Calculations on H atom loss from gaseous Si(O)H(OH) to form SiO(OH) with B2GP-PLYP-D3(BJ)//ωB97X-D3(BJ) (remark: not checked against measurements) yield a bond strength (BDE, 0 K) of 3.67 eV.
With B2GP-PLYP-D3(BJ)//ωB97X-D3(BJ), we obtain for the gas-phase dissociation SnMeBr2 → SnBr2 + CH3 (remark: not checked against measurements) a bond strength (BDE, 0 K) of 0.91 eV.
Calculations on the gas-phase dissociation SiCl2(OMe2) → SiCl2 + Me2O with r²SCAN-D4//ωB97X-D3(BJ) (remark: not checked against measurements) yield a bond strength (BDE, 0 K) of 0.67 eV.
Calculations on the gas-phase dissociation OsF3 → OsF2 + F with CCSD(T)//ωB97X-D3(BJ) (remark: not checked against measurements) yield a bond strength (BDE, 0 K) of 3.70 eV.
Calculations on F atom loss from gaseous CH2FCF3 to form CH2FCF2 (parent molecule: 1,1,1,2-tetrafluoroethane) with ωB97M-V//ωB97X-D3(BJ) (remark: not checked against measurements) yield a bond strength (BDE, 0 K) of 5.39 eV.
Calculations on the gas-phase dissociation Mg(NEtMe)(OH) → Mg(NEtMe) + OH with PBE0-D3(BJ)//ωB97X-D3(BJ) (remark: not checked against measurements) yield a bond strength (BDE, 0 K) of 4.45 eV.
Calculations on the gas-phase dissociation MnCp2 → MnCp + Cp with PBE0-D3(BJ)//ωB97X-D3(BJ) (remark: not checked against measurements; a ground state's spin is unsure) yield a bond strength (BDE, 0 K) of 2.50 eV.
With B2GP-PLYP-D3(BJ)//ωB97X-D3(BJ), we obtain for H atom loss from gaseous GeH2I2 to form GeHI2 (remark: not checked against measurements) a bond strength (BDE, 0 K) of 3.14 eV.
With PBE0-D3(BJ)//ωB97X-D3(BJ), we obtain for the gas-phase dissociation Mo(dmae) → Mo + dmae (dmae: 2-dimethylaminoethoxo) (remark: not checked against measurements) a bond strength (BDE, 0 K) of 3.07 eV.
Calculations on Cl atom loss from gaseous InCl3 to form InCl2 with r²SCAN-D4//ωB97X-D3(BJ) (remark: not checked against measurements) yield a bond strength (BDE, 0 K) of 3.60 eV.
With ωB97M-V//ωB97X-D3(BJ), we obtain for bond scission in a free Co(SiCl3) molecule yielding Co and SiCl3 (remark: not checked against measurements) a bond strength (BDE, 0 K) of 2.85 eV.
With PBE0-D3(BJ)//ωB97X-D3(BJ), we obtain for the gas-phase dissociation MoOCl(OMe) → MoCl(OMe) + O (remark: not checked against measurements) a bond strength (BDE, 0 K) of 6.50 eV.
Calculations on Cl atom loss from gaseous ZrCl(OH)3 to form Zr(OH)3 with B2GP-PLYP-D3(BJ)//ωB97X-D3(BJ) (remark: not checked against measurements) yield a bond strength (BDE, 0 K) of 5.15 eV.
Calculations on the gas-phase dissociation InMe3(OH2) → InMe2(OH2) + CH3 with r²SCAN-D4//ωB97X-D3(BJ) (remark: not checked against measurements) yield a bond strength (BDE, 0 K) of 2.51 eV.
With ωB97M-V//ωB97X-D3(BJ), we obtain for the gas-phase dissociation Rh(iPr-amd) → Rh + iPr-amd (iPr-amd: N,N'-diisopropylacetamidinato) (remark: not checked against measurements; a ground state's spin is unsure; spin-contaminated; an atom's spin-orbit lowering may be too small) a bond strength (BDE, 0 K) of 3.15 eV.
With CCSD(T)//ωB97X-D3(BJ), we obtain for vapor-phase SiF2(NH2)2 splitting into neutral SiF2(NH2) and NH2 fragments (remark: not checked against measurements) a bond strength (BDE, 0 K) of 5.06 eV.
With r²SCAN-D4//ωB97X-D3(BJ), we obtain for vapor-phase GeF3(NH2) splitting into neutral GeF3 and NH2 fragments (remark: not checked against measurements) a bond strength (BDE, 0 K) of 3.60 eV.
Calculations on the gas-phase dissociation GaMe3(C2H4) → GaMe3 + C2H4 with B2GP-PLYP-D3(BJ)//ωB97X-D3(BJ) (remark: not checked against measurements) yield a bond strength (BDE, 0 K) of 0.23 eV.
With ωB97M-V//ωB97X-D3(BJ), we obtain for the gas-phase dissociation AsH2(NH2) → AsH(NH2) + H (remark: not checked against measurements) a bond strength (BDE, 0 K) of 2.86 eV.
Calculations on the gas-phase dissociation TaF5(PMe3) → TaF5 + PMe3 with B2GP-PLYP-D3(BJ)//ωB97X-D3(BJ) (remark: not checked against measurements) yield a bond strength (BDE, 0 K) of 1.40 eV.
Calculations on the gas-phase dissociation GeCl2(NMe2)2 → GeCl(NMe2)2 + Cl with B2GP-PLYP-D3(BJ)//ωB97X-D3(BJ) (remark: not checked against measurements) yield a bond strength (BDE, 0 K) of 4.05 eV.
With PBE0-D3(BJ)//ωB97X-D3(BJ), we obtain for the gas-phase dissociation BH(OMe) → B(OMe) + H (remark: not checked against measurements) a bond strength (BDE, 0 K) of 2.50 eV.
Calculations on the gas-phase dissociation In(OAc) → In + OAc with PBE0-D3(BJ)//ωB97X-D3(BJ) (remark: not checked against measurements) yield a bond strength (BDE, 0 K) of 4.17 eV.
Calculations on the gas-phase dissociation guan → CH3CHNC(N(CH3)2)NCH(CH3)2 + CH3 (parent molecule: the neutral radical of the N,N'-diisopropyl-2-dimethylamidoguanidinato ligand) with B2GP-PLYP-D3(BJ)//ωB97X-D3(BJ) (remark: not checked against measurements) yield a bond strength (BDE, 0 K) of 0.71 eV.
Calculations on the gas-phase dissociation GaCl2(NMe2) → GaCl2 + NMe2 with r²SCAN-D4//ωB97X-D3(BJ) (remark: not checked against measurements) yield a bond strength (BDE, 0 K) of 2.90 eV.
With PBE0-D3(BJ)//ωB97X-D3(BJ), we obtain for F atom loss from gaseous SiF(NH2)2 to form Si(NH2)2 (remark: not checked against measurements) a bond strength (BDE, 0 K) of 4.56 eV.
With PBE0-D3(BJ)//ωB97X-D3(BJ), we obtain for vapor-phase GaH3(AsH3) splitting into neutral GaH3 and AsH3 fragments (remark: not checked against measurements) a bond strength (BDE, 0 K) of 0.43 eV.
Calculations on F atom loss from gaseous NbF2Cl to form NbFCl with B2GP-PLYP-D3(BJ)//ωB97X-D3(BJ) (remark: not checked against measurements) yield a bond strength (BDE, 0 K) of 5.87 eV.
Calculations on bond scission in a free Co(OAc) molecule yielding Co and OAc with ωB97M-V//ωB97X-D3(BJ) (remark: not checked against measurements) yield a bond strength (BDE, 0 K) of 4.10 eV.
Calculations on the gas-phase dissociation Al(OEt) → Al + OEt with B2GP-PLYP-D3(BJ)//ωB97X-D3(BJ) (remark: not checked against measurements; a structure keeps a stray imaginary mode) yield a bond strength (BDE, 0 K) of 5.04 eV.
Calculations on the gas-phase dissociation AlH(SiMe3) → Al(SiMe3) + H with r²SCAN-D4//ωB97X-D3(BJ) (remark: not checked against measurements) yield a bond strength (BDE, 0 K) of 2.58 eV.
Calculations on the gas-phase dissociation SiHMe(OEt)2 → SiHMe(OEt) + OEt with CCSD(T)//ωB97X-D3(BJ) (remark: not checked against measurements; a structure keeps a stray imaginary mode) yield a bond strength (BDE, 0 K) of 5.18 eV.